AlB2N2P in P3m1 was studied in revPBE, where its harmonic mean of the directional hole effective masses equals 0.376 mₑ.